Simulation summary

MACE-MPA-0 (machine-learned potential) predicts that Hf4Fe3Pt [P4/mmm] has a formation energy from the elements of -0.5 eV/atom.
PBEsol predicts that Mg2In3GaO8 [R-3m] has an orientationally averaged effective hole mass (harmonic average) of 1.321 m₀.
LDA predicts that SrAuAs [P-6m2] has a cell volume per atom of 24 Å^3/atom.
r²SCAN+rVV10 gives Hf4InSn [Cmmm] a near-Fermi-level density of states (DOS, window half-width ≈ 0.2 eV) of 0.431 states/eV per atom.
PBEsol predicts that Na3Cu3Zn2NiO6 [P31m] has a near-Fermi-level density of states (DOS, window half-width ≈ 0.4 eV) of 0.460 states/eV per atom, a spin polarization P close to the Fermi level of -45.38 % and a maximum atom-resolved spin moment of 1.194 Bohr magnetons.
MACE-MPA-0 (machine-learned potential) gives MnNi4 [I4/m] an elastic constant C44 of 117.8 GPa, a Hill-averaged Poisson ratio of 0.293, a longitudinal sound speed in the polycrystalline material of 5.755 km/s, a polycrystalline shear wave velocity of 3.116 km/s and a θD from elastic constants of 460.8 K.
MACE-MPA-0 (machine-learned potential) predicts that GePS [C2/m] (remark: doubtful: it includes the strain energy of another functional's geometry) has a formation energy from the elements of 0.1 eV/atom.
MGGAC gives In4GeS3 [I4/mmm] (at 1 GPa) a near-Fermi-level density of states (DOS, window half-width ≈ 0.2 eV) of 0.257 states/eV per atom.
HSE06 gives Zr2IrNi3Si4 [P-4m2] (+1% biaxial strain parallel to (001)) a calculated Eg of 0.0 eV.
r²SCAN predicts that Ca2AgAuAs2 [Pmmn] has a density ρ of 6.600 g/cc and an average nearest-neighbor distance of 2.769 Å.
r²SCAN predicts that Hf4InGe [Cmmm] has a near-Fermi-level density of states (DOS, window half-width ≈ 0.2 eV) of 0.468 states/eV per atom.
HSE06+D3 predicts that Ga4Al4Se7S [P3m1] has a cell volume per atom of 25 Å^3/atom.
r²SCAN gives Nb3Co3Al2 [R32] a near-Fermi-level density of states (DOS, window half-width ≈ 0.2 eV) of 0.760 states/eV per atom.
PBEsol gives zircon-type LuVO4 [I41/amd] (-1.5% biaxial strain parallel to (001)) a strain energy Es of 5.386 meV per atom and an average in-plane normal stress (+ tensile, − compressive) of -4.383 GPa.
PET-MAD-S 1.6 (machine-learned potential) predicts that BeHgGe2P4 [Ama2] has a bulk modulus of 76 GPa.
MACE-MPA-0 (machine-learned potential) predicts that MoRu6Co [Cmm2] (-0.8% [010] uniaxial strain) has a strain energy Es of 1.381 meV per atom and a uniaxial stress σ (positive in tension) of -4.013 GPa.